DFT results

MgO (magnesium oxide) in No. 225, sodium-on-magnesium substitution neighboring a lithium-on-magnesium substitution, charge -1, spin 1/2, about Cs symmetry, nucleus: Mg with 6 O at 2.03 to 2.14 Å, 2.03 Å from the atom with the most spin / PBEsol on HSE06 geometries (remark: HSE06, which gave the structure, may spread the hole too far) / e²qQ/h for ²⁵Mg: 3.28 MHz / ∫(ρ↑ − ρ↓) dV over the atom's Voronoi cell: -0.002 electrons